Computed values

formula, space group, method, result
trigonal Ba2Cd2O2TeSe, "P3m1, trigonal", DFT-HSE06, computed energy gap 1.77 eV
tetragonal VW2Al intermetallic, "P42/mmc, tetragonal", DFT-r2SCAN, imaginary part of the interband dielectric function at 0.5 eV 80; imaginary part of the interband dielectric function at 0.75 eV 60; imaginary part of the interband dielectric function at 1 eV 48; imaginary part of the interband dielectric function at 1.25 eV 42; imaginary part of the interband dielectric function at 1.5 eV 39; imaginary part of the interband dielectric function at 2 eV 28
monoclinic Zr3CoBi intermetallic, "P21/m, monoclinic", DFT-r2SCAN, elastic stiffness constant C46 -7.9 GPa
YPd2AgGa2, P-3m1, DFT-r2SCAN, imaginary part of the interband dielectric function at 0.5 eV 58; imaginary part of the interband dielectric function at 0.75 eV 36; imaginary part of the interband dielectric function at 1 eV 22; imaginary part of the interband dielectric function at 1.25 eV 19; imaginary part of the interband dielectric function at 1.5 eV 16; imaginary part of the interband dielectric function at 2 eV 10